Simulation summary

According to PBEsol, W substituting for Y in YVO4 (I41/amd) (1 in 6) has a substitutional energy of 8.0 eV.
At the PBEsol level, a Sc dopant on a Ti site in YTi2Co3 (P4/mmm) (substituted fraction x = 1/8) (remark: doubtful: the cells may be in different spin or electronic states, so their differences needn't come from the stated change) shows a substitutional energy of 0.4 eV.
According to PBEsol, Ga substituting for Al in WCrFeAl (F-43m) (1 in 8) has a substitutional energy of 0.4 eV.
At the MS2 level, a Cd dopant on an Au site (site 2 of 2) in MgAu6Ag (P-6m2) (substituted fraction x = 1/18) (remark: doubtful: it includes the strain energy of another functional's geometry) shows a substitutional energy of -0.1 eV.
At the mBEEF level, a La dopant on a Ba site in BaMg2 (P63/mmc) (substituted fraction x = 1/12) (remark: doubtful: it includes the strain energy of another functional's geometry) shows a substitutional energy of 0.1 eV.
At the PET-OMat-S (machine-learned potential) level, an In dopant on a Si site in ordered ZnSn0.5Si0.5P2 (I-4) (substituted fraction x = 1/5) shows a substitutional energy of 0.7 eV.
At the SCAN+rVV10 level, Y substituting for La (next to 4 Pd and 8 Si) in La2PdSi3 (Fmmm) (1 in 8) (remark: doubtful: it includes the strain energy of another functional's geometry) shows a substitutional energy of 0.0 eV.
At the BLYP level, Ge substituting for Cr in C15 NbCr2 (Fd-3m) (1 in 16) (remark: doubtful: it includes the strain energy of another functional's geometry) shows a substitutional energy of -0.5 eV.
At the LDA level, a W dopant on a Nb site in Sr3Nb4O12 (Im-3) (substituted fraction x = 1/8) (remark: doubtful: it includes the strain energy of another functional's geometry) shows a substitutional energy of 1.6 eV.
According to mBEEF, a Sb dopant on a Sn site in Mo6SnSe8 Chevrel phase (substituted fraction x = 1/4) (remark: doubtful: it includes the strain energy of another functional's geometry) has a substitutional energy of 0.8 eV.
According to PBEsol, a Sr dopant on a Mg site in post-perovskite magnesium metagermanate (substituted fraction x = 1/6) has a substitutional energy of 0.5 eV.
At the vdW-DF-C09 level, a C dopant on a S site (site 1 of 3) in zirconium trisulfide (P21/m) (substituted fraction x = 1/24) (remark: doubtful: it includes the strain energy of another functional's geometry) shows a substitutional energy of 4.6 eV.
At the HSE06 level, a Sn dopant on a Sb site (next to 4 Ga) in ordered Ga0.75Al0.25Sb (C2221) (substituted fraction x = 1/16) (remark: doubtful) shows a substitutional energy of 1.1 eV.
At the SevenNet-l3i5+D3(BJ) (machine-learned potential) level, an Al dopant on a Sn site in RbSnBi (P63mc) (substituted fraction x = 1/8) shows a substitutional energy of 0.6 eV.
According to r²SCAN+rVV10, a Re dopant on a Mn site in Mn4Ir7Ge6 (Im-3m) (substituted fraction x = 1/8) (remark: not the ground state; doubtful: it includes the strain energy of another functional's geometry) has a substitutional energy of 2.3 eV.
At the HSE06 level, Y substituting for La in CaLaPdCu (Amm2) (1 in 6) (remark: doubtful: it includes the strain energy of another functional's geometry) shows a substitutional energy of -0.1 eV.